r²SCAN+U gives NaCo₂F₅ [No. 63] a V/N of 13 Å³/atom.
r²SCAN gives Y₄AuGa₃ [No. 25] a V/N of 24 Å³/atom.